When trigonal Na3InCl6 (P-31c, No. 163) is calculated with r2SCAN+rVV10 (remark: without LO-TO splitting), the top zone-centre optical mode is 294 1/cm.
When perovskite LuGaO3 (Pnma) is calculated with DFT (r2SCAN), the u_rms(O) along a at 298 K is 0.069 Å, the r.m.s. amplitude of vibration of oxygen parallel to the b axis at 298 K is 0.075 Å and the √⟨u_c²⟩ of O at 298 K is 0.071 Å.